| compound | symmetry | method | average in-plane electron effective mass [m₀] |
|---|---|---|---|
| Br2NbS2 | C2/m | r²SCAN+D4 | 1.00 |